| Crystal | Space group | Case | Method | Result |
|---|---|---|---|---|
| CuPtSb | Cmce | - | optPBE-vdW | N(E) within ~0.4 eV of EF 0.378 states/eV per atom |
| Al2C | P-3m1 | - | r²SCAN | N(E) within ~0.4 eV of EF 0.143 states/eV per atom |
| Pt3Cu16Au2Zn3 | C2 | dopants far apart | r²SCAN | N(E) within ~0.4 eV of EF 0.323 states/eV per atom; binding energy Eb of the defect pair (negative for attraction) -0.045 eV |
| Hf4ZrC2N3 | I4mm | (110) surface plane, thickness t = 9.1 Å | PET-OMat-S (machine-learned potential) | surface energy γ 1.27 J/m^2 |